First-principles data

According to r²SCAN molecular dynamics, a primary W recoil in tungsten sulfide WS2 (2H polytype, bonded to 6 S, 150-atom cell at 0 K, at r2SCAN+rVV10's lattice, kicked about 3° off the line of one of its bonds, towards that neighbour, 3° from pointing at a bonded neighbour, 130° from the c axis, on a line that passes 0.1 Å from the S atom 2.4 Å ahead) (remark: not checked against measurements) has a displacement threshold energy Ed for creating a stable defect of any kind of 26.0 eV and a threshold displacement energy for Frenkel pair formation (not necessarily involving the struck atom) of 26.0 eV.